bixbyite In$_2$O$_3$, (O$_{i}$ + Sn$_{In}$) complex, energetically preferred configuration in each charge state by HSE06 (remark: not checked against measurements) => min eig(P$_{ij}$), elastic dipole tensor, q = -1, E$_F$ − E$_{VBM}$ = 0 (positive for expansion) 1.5 eV, intermediate principal value of the elastic dipole tensor (positive = expansive) for charge state -1, Fermi level at the VBM 7.8 eV, P$_{max}$(q = -1, E$_F$ = E$_{VBM}$), largest eigenvalue of the elastic dipole tensor (positive = expansion) 9.2 eV
Be (P63/mmc), in tension along [10-10], other stresses relaxed by r2SCAN => transverse strain ε_[$\bar{1}$2$\bar{1}$0] under an applied tensile strain of 15% -0.1 %, transverse strain ε_[$\bar{1}$2$\bar{1}$0] under an applied tensile strain of 17.5% -0.2 %, transverse strain ε_[$\bar{1}$2$\bar{1}$0] under an applied tensile strain of 20% -0.5 %, transverse strain ε_[$\bar{1}$2$\bar{1}$0] under an applied tensile strain of 22.5% -0.8 %, transverse strain ε_[$\bar{1}$2$\bar{1}$0] under an applied tensile strain of 25% -1.1 %, transverse strain ε_[$\bar{1}$2$\bar{1}$0] under an applied tensile strain of 27.5% -1.4 %